Computed values

| Compound | Symmetry | Functional | Remark | Result |
|---|---|---|---|---|
| chalcopyrite silver gallium selenide | - | AFQMC on cohesion (against r2SCAN) | - | correction by AFQMC to the cohesive energy 0.08 eV per atom |
| BaNiH3 | P63/mmc | DFT (r2SCAN) | the magnetic order is undecided | largest atomic moment 0.34 μB; magnetisation 0.00 T; size of the spin polarisation at Fermi level 0.00 %; lead of parallel spins over the best other order -2 meV per magnetic atom |